When Ruddlesden-Popper Sr5Ti4O13 with 2 La for Sr and 2 Na for Sr in 2 formula units (lowest arrangement found, stress-free, space group P1, the ideal Ruddlesden-Popper cell's axes a ≤ b, single domain at 0 K and fixed strain) is calculated with r2SCAN+rVV10 with PBEsol's Born charges and ε∞ (remark: this method missed its lab check; its symmetry isn't settled; its force constants are noisier than usual), the b-axis polarization induced by a 1 MV/cm field of the softer polarity is 9.72 μC cm⁻² and the ESD at 1 MV/cm along b (softer bias polarity) is 4.56 J/cm³.
When the reaction HCl(g) → HCl(surface, split or whole) on HCl/hydroxylated Y2O3(111) (bixbyite, 1.0 HCl per nm² adsorbed on a surface with 3.1 bridging OH per nm²) (periodic surface cell, 1.94 nm² in area) is calculated with rev-vdW-DF2//r2SCAN+rVV10 (remark: not checked against measurements; a rebuilt layer, which a real surface needn't reach), the average reaction energy from zero to this coverage is -2.46 eV and the mean ΔE_rxn from 0.5 nm⁻² up to this coverage is -2.25 eV.
When a substitutional Cu impurity at the B site in BN (F-43m, #216) (1 × 10²⁰ cm⁻³ defects in the -1 charge state, 1 unpaired electron each, excluding scattering by free carriers) is calculated with HSE06 (partly with r2SCAN force constants) + T-matrix and Boltzmann transport (remark: the same calculation in r2SCAN missed its lab check on dopants that give free carriers; the defect's scattering is probably a little low; leaves out scattering by the defect's spin or reorientation; rough, as its electronic state depends on the k-points; the force constants are rough), the relative lowering of the 300 K lattice thermal conductivity is 71 % and the additional thermal resistivity at 300 K is 2.7 m K/kW.
When Al atom adsorbed on Rh(211) at an Al precoverage of 5.6 nm⁻² (slab area 1.78 × 10⁻¹⁴ cm² per cell) is calculated with rev-vdW-DF2, the q_ads (Bader) is 1.04 e, the work function change upon adsorption, ΔΦ is -0.09 eV and the highest harmonic vibrational frequency of the adsorbate is 292 1/cm.
We ran DD-r2SCAN + one-dimensional multiphonon theory with HSE06 coupling on the (C_{N}–B_{Si}) defect complex in β-Si3N4 (N site, CN = 3 (Si), d_avg = 1.73 Å, M = 0 μB (q = +2), 1 μB (q = +1)) (remark: depends on where the coupling is taken; such values missed their lab check badly, and real capture can be far faster) and found that its direct MPE hole capture cross section at 300 K (initial charge +1) is 3.7e-21 cm².
We ran PW6B95-D3(BJ)//ωB97X-D3(BJ) on the gas-phase protolysis Mo((CH3)3CN)2(N(CH3)2)2 + CH3CH(CH3)OH → Mo(CH3CH(CH3)O)((CH3)3CN)2(N(CH3)2) + HN(CH3)2 (remark: the same calculation in ωB97M-V missed its lab check on activation energies) and found that its enthalpy of activation at 298 K (singlet pathway, from separated reactants) is 4.3 kJ/mol.
When an ordered monolayer of the alcohol C12H26O (R-OH → RO* + ½ H2, R = dodecyl) on bare (100)-oriented copper surface (molecules packed at 4.51 per nm², 2 to a cell) is calculated with BEEF-vdW on rev-vdW-DF2 geometries (remark: not checked against measurements), the per-molecule reaction energy ΔEr (from the uncoated surface and gaseous reactant, ΔEr < 0 favorable) is -0.96 eV and the Φ_bare is 4.73 eV.
We ran DFT-PBEsol on the (Vac_{Zr}–Pt_{Zr}) defect complex in rock-salt ZrN (Fm-3m, no. 225) (ground-state configuration along the migration path) (remark: not checked against measurements) and found that its lowest eigenvalue of the elastic dipole tensor (positive for lattice expansion) is 3.2 eV, its second-largest principal component of the elastic dipole tensor (positive if the defect expands the lattice) is 4.5 eV and its P1 (elastic dipole principal values ordered P1 ≥ P2 ≥ P3, positive for dilatation of the crystal) is 4.7 eV.
When the reaction H2 → H* + H* (dissociative adsorption) on MgO(100) clean surface (slab model with a 1.41 nm² lateral cell) is calculated with HSE06-D3(BJ)//r2SCAN+rVV10 (remark: not checked against measurements), the ΔE_ads before reaction (negative if bound) is -0.11 eV.
When an extra W atom in organosilicate low-k glass (SiCOH) with one methyl group bonded to each Si (0 charge state, average over supercells) is calculated with DFT-r2SCAN (remark: the glass is a bond-switching model), the Bader atomic charge of W at the migration starting point is 1.78 e, the total magnetic moment in the initial state of migration is 0.0 Bohr magnetons, the NN distance of W (initial state, IS, of the migration path) is 1.66 angstrom and the host strain energy at the start of the migration path is 13.10 eV.
We ran LAK on r2SCAN geometries on an O atom (bonded to 1 In, 1 Ga and 1 Zn; 3.98 Å from the defect) at an O vacancy (charge 0; the missing O was bonded to 2 In, 1 Ga and 1 Zn; nearest metals Zn at 1.5 Å, Ga at 1.7 Å, In at 2.2 Å, In at 2.7 Å and In at 3.2 Å) in amorphous 3:2:1 indium-gallium-zinc oxide (remark: such values missed their lab check; a learned potential made the glass) and found that its ¹⁷O C_Q is 6.31 MHz.
When F on O's site next to a vacancy of O in α-quartz GeO2 (P3121) (charge 0, spin 1/2, about C1 symmetry, nucleus: O with 2 Ge at 1.73 to 1.79 Å, 1.79 Å from the atom with the most spin) is calculated with DFT-HSE06 (remark: this charge is never the stable one), the principal component of A(¹⁷O) with the smallest absolute value is -51.3 MHz, the ¹⁷O HFC principal value Aii (second largest in magnitude) is -51.6 MHz, the ¹⁷O A-tensor eigenvalue of largest magnitude is -77.6 MHz and the A_iso^core(¹⁷O) is 5.96 MHz.